Calculated properties

r2SCAN+U shifted to the HSE06 gap run on heterosite FePO4 finished: index of refraction for a-polarized light (589 nm) = 1.95, refractive index nb at 589 nm = 1.88, refractive index for 589 nm light polarised parallel to the c-axis = 1.90 [experiment: refractive index = 1.86 (heterosite, at 589 nm, least principal value, natural mineral, may contain Mn)]
r2SCAN meta-GGA run on Cs3Pb2CuF9 in C2/m, #12 finished: hole eff. mass (b direction) = 2.3 mₑ, valence-band hole effective mass at an angle of 10° to c = 16 mₑ